DFT results

Task: estimate the DFT (r2SCAN) result for diffusion of C along the boundary of a Σ7 (321)[1̄11] symmetric tilt bicrystal of fcc Cu (remark: this method missed its lab check).
Answer: segregation energy relative to the most stable site in bulk Cu (negative = favourable) -0.70 eV